| Crystal | Case | Theory | Remark | Energy relative to the wurtzite film [meV per formula unit] |
|---|---|---|---|---|
| Ca-Ti co-doped h-BN-like AlN (8.33% Ca, 8.33% Ti of cation sites), constrained to be planar | epitaxially strained to the (0001) plane of the wurtzite phase at +3% biaxial strain, single Al$_{40}$Ca$_4$Ti$_4$N$_{48}$ SQS | r2SCAN | not checked against measurements | 182.4 |
| Mg-Ti co-doped h-BN-like AlN (8.33% Mg, 8.33% Ti of cation sites), constrained to be planar | epitaxially strained to the (0001) plane of the wurtzite phase at +2% biaxial strain, single Al$_{40}$Mg$_4$Ti$_4$N$_{48}$ SQS | HSE06 on r2SCAN+rVV10 geometries | not checked against measurements | 182.2 |
| layered hexagonal (held flat) GaN with In on 16.7% of the cation sites | clamped to the wurtzite phase's (0001) plane at +2% biaxial strain, one quasi-random Ga40In8N48 cell | r2SCAN | not checked against measurements | 456.0 |
| layered hexagonal (held flat) AlN with Zn on 16.7% of the cation sites and Ti on 16.7% of the cation sites | clamped to the wurtzite phase's (0001) plane at +1% biaxial strain, one quasi-random Al32Zn8Ti8N48 cell | HSE06 on r2SCAN+rVV10 geometries | not checked against measurements | 265.5 |